{"formula": "amorphous InGaZnO4", "case": "H atom (neighbours Ga at 1.63 Å (which has 3 O), Zn at 1.83 Å (4 O); nearest O at 2.58 and 2.66 Å) at an O vacancy holding two H (charge +2; as one H on metal and a hydroxyl; the missing O was bonded to 1 In, 1 Ga and 1 Zn; nearest metals Zn at 1.9 Å, Ga at 2.0 Å, In at 2.5 Å, Ga at 2.7 Å and Ga at 3.1 Å)", "xc": "r²SCAN", "remark": "such values missed their lab check, which had only other elements; a learned potential made the glass", "NQCC C_Q for ²H [MHz]": 0.055, "electric field gradient asymmetry parameter": 0.53}